Simulation summary

r²SCAN run on HfN (hafnium nitride) in Fm-3m, Ag diffusion by exchange with a vacancy, at a Hf lattice site with a paired Hf vacancy, rich limits bounded by the pure elements or by spontaneously forming vacancies, no competing compounds included (remark: this method missed its lab check; diffusion in real samples may be far faster) finished: Hf-rich activation energy for diffusion via equilibrium vacancies = 4.55 eV, N-rich activation energy for diffusion via equilibrium vacancies = 3.66 eV
r²SCAN ΔSCF run on In-Ga-Zn oxide (amorphous, 3:1:2 metal atomic ratio), O atom (neighbours Ga at 1.87 Å (which has 4 O), Zn at 2.19 Å (4 O), In at 2.31 Å (5 O), In at 2.35 Å (5 O); 2.79 Å from the defect) at an O vacancy (charge +2; the missing O was bonded to 3 In and 1 Zn; nearest metals In at 2.4 Å, In at 2.4 Å, In at 2.4 Å, Zn at 2.9 Å and In at 3.2 Å) (remark: not checked against measurements; a learned potential made the glass; without the cell's charged background, about 0.2 eV higher per unit of positive charge) finished: ΔBE(O 1s) relative to the O mean in the defect-free film = 0.27 eV
RPBE//rev-vdW-DF2 run on C2H4 adsorbed on the Rh(211) surface (remark: the same calculation in rev-vdW-DF2 missed its lab check) finished: adsorption energy E_ads (negative = bound) = -0.93 eV, formation energy relative to CH4(g) and H2(g) = 1.50 eV
harmonic transition-state theory on RPBE//rev-vdW-DF2 run on the reaction RuH2(PF3)3* → RuH2(PF3)2* + PF3* on Al-terminated RuAl(100) (remark: an adsorbate has partly split) finished: log₁₀(k_−1/s⁻¹), reverse step, per site with θ = 1 for each reacting adsorbate, T = 300 °C = -12.3
r²SCAN+rVV10 run on bare Al(111), Cl atom (in Cl3Hf; bonded to Hf; one of 3 alike) of the adsorbed product of the step HfCl4 → HfCl3* + Cl*, coverage 0.91 per nm² (remark: the product may have lower forms) finished: Cl-Hf bond distance = 2.33 angstrom, vertical offset Δz from the highest non-H atom of the pre-adsorption surface = 3.3 angstrom
TASK run on oxygen vacancy (V_O) close to the interface between amorphous HfO2 and amorphous In3GaZn2O8, distance to interface 1 = 6.4 Å, in a-In3GaZn2O8, nearest neighbors 1 × Ga, 2 × In, 1 × Zn (remark: one site in one model; one charge is only metastable; the glass itself may hold the carrier; not converged with the cell's size; a lower structure may be missing; the same calculation in HSE06 missed its lab check) finished: thermodynamic transition level ε(+2/+1) relative to the valence band maximum of amorphous In3GaZn2O8 = 2.71 eV
HSE06 on r²SCAN geometries run on InGaZnO4 quenched into the amorphous state at 270 K ps⁻¹, In atom (neighbours O at 2.06, 2.07, 2.13, 2.16 and 2.24 Å; nearest metal Zn at 2.87 Å; 7.41 Å from the defect) at an O vacancy holding one H (charge 0; as H on metal; the missing O was bonded to 2 In and 2 Zn; nearest metals Zn at 1.7 Å, Zn at 1.7 Å, In at 2.7 Å, Ga at 3.0 Å and In at 3.2 Å) (remark: a learned potential made the glass; the structure isn't a minimum in HSE06; it may ionize in a larger cell; this form is never the stable one in HSE06) finished: site-projected s spin magnetisation (PAW sphere) = 0.003 electrons, p component of the local spin magnetization in the PAW sphere = 0.002 electrons, local d spin magnetization in the PAW sphere = 0.001 electrons
HSE06 on r²SCAN geometries run on In-Ga-Zn oxide (amorphous, 1:2:1 metal atomic ratio), O atom (of a hydroxyl; neighbours In at 2.17 Å (which has 6 O), In at 2.21 Å (6 O), In at 2.63 Å (5 O); H at 0.972 Å; 0.97 Å from the defect) at an O vacancy holding two H (charge +2; as one H on metal and a hydroxyl; the missing O was bonded to 2 In, 1 Ga and 1 Zn; nearest metals Zn at 2.0 Å, Ga at 2.1 Å, In at 2.5 Å, In at 2.9 Å and Ga at 3.2 Å) (remark: such values missed their lab check; a learned potential made the glass) finished: oxygen-17 quadrupolar coupling C_Q = -6.22 MHz, quadrupole asymmetry parameter η = 0.22
r²SCAN ΔSCF on r²SCAN+rVV10 geometries run on bare Cu(111), Br atom (bonded to 3 Cu of the surface; one of 2 alike) of reacted SnBr4 (split into Br2Sn (on Cu) and 2 × Br (on Cu)), coverage 1.14 per nm² (remark: its lab check passed, but had no case like this; other products may be lower) finished: Br 3d5/2 XPS peak position on a Fermi-referenced binding-energy scale calibrated with one measured line = 68.71 eV
PBE0-D3(BJ)//ωB97X-D3(BJ) run on cleavage of the SiBr3SiBr2–Br bond in gas-phase Si2Br6, parent molecule: hexabromodisilane (remark: not checked against measurements) finished: ΔE_diss(0 K) = 3.71 eV
transition-state theory on optB88-vdW//r²SCAN+rVV10 run on a-Si3N4 slab terminated by NH2 (4.3 nm⁻²) and NH (4.3 nm⁻²), reaction NH2* + Si(OH)(OtBu)3 → C12H27O4Si* + NH3 (Si(OH)(OtBu)3 = tris(tert-butoxy)(hydroxy)silane), A = 1.16 nm², P = 10 Pa (remark: r2SCAN+rVV10 missed its lab check on sticking probabilities; a lower path may exist; crowded by its periodic images; its edge-sharing tetrahedra may be unusually reactive; one patch of a glass that a learned potential made; the slab has a lower form; with estimated vibrations) finished: activation energy for reaction out of the adsorbed state from the Arrhenius equation at 250 °C = 1.17 eV, log10 of the forward rate constant from the adsorbed state (s⁻¹) at 250 °C = -0.2, log10 of the rate constant of the reverse reaction in s⁻¹ at 250 °C = 0.7, log10 γ (γ = reaction probability per collision) at 250 °C = -4.4
harmonic transition-state theory on rev-vdW-DF2 run on reaction Ti(HN(CH3)2)(N(CH3)2)2Cp(NH)* → Ti(N(CH3)2)2Cp(NH)* + HN(CH3)2* on N/Ti-terminated TiN(100) (remark: this method missed its lab check on barriers; the barrier may be far too high, as the path may not begin at the reactant's lowest pose) finished: log10 kf(200 °C) in s⁻¹ = -0.2, log10 kf(300 °C) in s⁻¹ = 2.4, log10 kf(400 °C) in s⁻¹ = 4.2, log₁₀(k_−1/s⁻¹), reverse step, per site with θ = 1 for each reacting adsorbate, T = 300 °C = -3.2
transition-state theory with Eckart tunneling on PW6B95-D3(BJ)//ωB97X-D3(BJ) run on gas-phase reaction CH3CH2OH + cyclo[NHSiH2NHSiH2] → CH3CH2OSiH2NHSiH2NH2, second reactant: a molecular model of a silazane ring of two Si; surface modeled: silicon nitride (remark: not checked against measurements; a structure keeps a stray imaginary mode) finished: log10 of the bimolecular rate constant in cm³/(molecule·s) at 100 °C (high-pressure limit) = -20.2, log10 of the bimolecular rate constant in cm³/(molecule·s) at 200 °C (high-pressure limit) = -19.1, log10 of the bimolecular rate constant in cm³/(molecule·s) at 300 °C (high-pressure limit) = -18.4, log10 of the bimolecular rate constant in cm³/(molecule·s) at 400 °C (high-pressure limit) = -17.9
RPBE//rev-vdW-DF2 run on reaction of adsorbed Al(C2H5)3I with adsorbed Cu to form adsorbed Al(C2H5)2I and adsorbed Cu(C2H5) on the Al-terminated (001) surface of θ-phase CuAl2 (remark: the surface itself rearranges; the saddle is only one stage's, and another may be higher; DFT didn't follow the whole path; further bonds break past the saddle) finished: activation barrier with respect to the separately adsorbed reactants = 0.63 eV
B2GP-PLYP-D3(BJ)//ωB97X-D3(BJ) run on the gas-phase dissociation Co(CO)(NO)(PF3) → Co(CO)(PF3) + NO (remark: not checked against measurements; the double hybrid and the other functionals disagree) finished: ΔE_diss(0 K) = 0.73 eV
r²SCAN+rVV10 on rev-vdW-DF2 geometries run on 4H-SiC(0001), with one OH on each top Si atom, ordered monolayer of the silanetriol C18H40O3Si (O-H* + R-Si(OH)3 → O-Si(OH)2R* + H2O, R = octadecyl), 4.07 molecules per nm², 1 per cell (remark: not checked against measurements; on the hexagonally stacked one of this polytype's two terraces; the silanes aren't cross-linked) finished: SAM formation energy per molecule vs the unfunctionalized surface and gas-phase precursor (negative if exothermic) = -1.97 eV
B2GP-PLYP-D3(BJ)//ωB97X-D3(BJ) run on gas-phase EI fragmentation pathway Ir(CO)(PH3) + e⁻ → [Ir(CO)]⁺ + PH3 + 2e⁻ (remark: not checked against measurements) finished: Eth (thermochemical, 0 K) = 10.66 eV
CCSD(T)//ωB97X-D3(BJ) run on the gas-phase dissociation HOI → IO + H (remark: not checked against measurements) finished: ΔE_diss(0 K) = 4.13 eV
ωB97M-V//r²SCAN+rVV10 run on SiH2(NHtBu)2 adsorbed on bare rutile SnO2(110), coverage 0.58 per nm², intact (remark: not checked against measurements; depends on the slab's thickness; at best metastable, as a reacted form is lower in r2SCAN+rVV10) finished: adsorption energy (negative if bound) = -2.69 eV
ωB97X-D3(BJ) run on gaseous Al(CF3)Cl2⁻, doublet, anion of: dichloro(trifluoromethyl)aluminium finished: r(Al-C) = 2.068 angstrom, distance from central Al to ligand Cl = 2.184 angstrom, C-Al-Cl bond angle = 105 °, Cl-Al-Cl bond angle = 109 °
HSE06-D3(BJ) on r²SCAN+rVV10 geometries run on single carbon atom on an unsupported h-BN monolayer missing one nitrogen atom, the relaxed defect's two sides differ, and one is called the upper, where it lands from below finished: total magnetic moment μ_tot (spin contribution) = 1 μB, calculated occupied–unoccupied gap at the Brillouin-zone centre (71-atom periodic sheet) = 2.12 eV
PBEsol on rescaled r²SCAN geometries run on Mo (molybdenum) in Im-3m, free-standing 1.37 nm thick (111) film, 15-layer slab at 300 K, current in the [1-21] direction (remark: not checked against measurements) finished: G_ball/W = 9.29 G₀/nm, ballistic conductance normalised to cross-sectional area = 0.531 ×10¹⁵ S/m², ratio of ballistic conductance per cross-sectional area to that of the bulk = 0.415, σ/σ_bulk (same constant τ) = 0.144
transition-state theory on ωB97M-V//r²SCAN+rVV10 run on methylated amorphous SiO2 as a model for SiOCH, with 2.8 Si–CH3 nm⁻² and 1.4 OH nm⁻², trihydrido(trimethylamine)aluminium adsorbed, A = 1.45 nm² per cell (remark: not checked against measurements; one patch of a glass that a learned potential made; the slab may have a lower form) finished: Arrhenius activation energy for molecular desorption (250 °C) = 0.68 eV, log10 of the rate coefficient for molecular desorption in s⁻¹ at 150 °C = 8.3, log10 of the rate coefficient for molecular desorption in s⁻¹ at 250 °C = 9.9, log10 of the rate coefficient for molecular desorption in s⁻¹ at 350 °C = 10.9, log10 of the rate coefficient for molecular desorption in s⁻¹ at 450 °C = 11.7
LAK on r²SCAN geometries run on ZnO:Sb (P6_3mc, N_Sb = 8.8×10²⁰ cm⁻³, substitutional on 2.08% of the Zn sublattice), periodically repeated neutral impurity with 3m point symmetry, at the pure host's r2SCAN lattice constants, SOC not included (remark: not checked against measurements; another form is close in energy, and other methods may prefer it) finished: v_doped/v_undoped (band velocity at the Fermi surface, supercell folding corrected) = 0.91, Fermi-surface spectral weight of the unfolded band = 85 %, Sb contribution to the band at the Fermi level = 3.8 %, fraction of the band on the replaced host atom prior to doping, at the Fermi surface = 0.9 %
PBEsol + spin-orbit coupling + Landauer transport run on S at the Σ5 (310)[001] symmetric tilt grain boundary in fcc Ir, interstitial site, solute coverage 1.07 atoms/nm² (remark: the same calculation in r2SCAN missed its lab check on pure metals' clean boundaries; may not be converged) finished: additional specific resistance due to the solute = -0.043 fΩ m², specific resistance (resistance × area) = 0.783 fΩ m², R̄ = 60.4 %, Landauer G/A = 0.7722 ×10¹⁵ S/m²
GGA-PBEsol run on noncentrosymmetric orthorhombic Pca2₁ polymorph of HfO2, film orientation (111), biaxial strain +3%, switching mode uniform, path via tetragonal (remark: the same calculation in r2SCAN+rVV10 missed its lab check; the tetragonal structure is no minimum here, so the path may pass by others; real films switch at far lower fields) finished: theoretical intrinsic coercivity from the steepest slope of the polarization-reversal path, forward = 9.1 MV/cm, backward intrinsic coercive field (maximum-slope estimate from the switching path) = 9.1 MV/cm
PBE0-D3(BJ)//ωB97X-D3(BJ) run on gas-phase dissociation BH3(PMe3) → BH2(PMe3) + H (remark: not checked against measurements) finished: ΔE_diss(0 K) = 3.80 eV
HSE06 on r²SCAN geometries run on In-Ga-Zn oxide (amorphous, 2:1:1 metal atomic ratio), O atom (bonded to 2 In and 1 Zn; 2.87 Å from the defect) at an O vacancy holding two H (charge 0; as two H on metals; the missing O was bonded to 3 In and 1 Zn; nearest metals In at 2.0 Å, In at 2.2 Å, In at 2.3 Å, Zn at 3.1 Å and Ga at 3.6 Å) (remark: such values missed their lab check; a learned potential made the glass) finished: oxygen-17 quadrupolar coupling C_Q = 3.08 MHz
LAK on r²SCAN geometries run on monoclinic Ga2O3 (β phase, C2/m) with a substitutional H density of 9.5×10²⁰/cm³ (1.67% of the O lattice sites), periodic neutral impurity centers of Cs symmetry, first shell of 3 Ga with 1 in tetrahedral coordination, pristine r2SCAN lattice vectors, non-SOC calculation (remark: not checked against measurements; another form is close in energy, and other methods may prefer it) finished: rms electron–impurity matrix element times supercell volume at momentum transfer 0.67 Å⁻¹, 1.19 eV from the band edge = 100 eV Å³
HSE06 (partly with r²SCAN force constants) + T-matrix and Boltzmann transport run on AlN (aluminum nitride), Ta_{i}, q = +5, without phonon-carrier scattering, orientational average (remark: the same calculation in r2SCAN missed its lab check on dopants that give free carriers; the defect's scattering is probably a little low) finished: critical defect concentration for a 10% drop in κL at 300 K = 1.3e+18 cm^-3, critical defect concentration for a 50% drop in κL at 300 K = 1.8e+19 cm^-3
B2GP-PLYP-D3(BJ)//ωB97X-D3(BJ) run on ionizing collision of an electron with a free GaCl(OH) molecule producing Ga(OH) + Cl⁺ + 2e (remark: not checked against measurements) finished: Eth (thermochemical, 0 K) = 15.00 eV
r²SCAN+rVV10//rev-vdW-DF2 run on the reaction SiI2N(C(CH3)(NCH(CH3)2))(CH(CH3)2)* → SiIN(C(CH3)(NCH(CH3)2))(CH(CH3)2)* + I* on Si-terminated CoSi2(111) (remark: not checked against measurements) finished: reaction energy at infinite separation of the adsorbed species = -0.78 eV